| Compound | Case | Functional | Remark | Result |
|---|---|---|---|---|
| Zn/Hf co-doped rocksalt AlN with 4.17% Zn and 4.17% Hf on the cation sites | fully relaxed, single Al44Zn2Hf2N48 SQS | r2SCAN+rVV10 | not checked against measurements | lattice constant a 4.079 Å |
| In-Ga-Zn oxide (amorphous, 1:3:6 metal atomic ratio) | O atom (bonded to 2 Ga and 1 Zn; 3.86 Å from the defect) at an O vacancy holding one H (charge -1; as H on metal; the missing O was bonded to 2 Ga and 1 Zn; nearest metals Ga at 1.8 Å, Zn at 2.0 Å, Ga at 2.4 Å, Zn at 2.5 Å and Zn at 3.1 Å) | LAK on r2SCAN geometries | such values missed their lab check; a learned potential made the glass; it may ionize in a larger cell; metals trap two of the electrons, and in HSE06 such forms are almost never as stable as charge +1 | quadrupole coupling C_Q of ¹⁷O 5.13 MHz |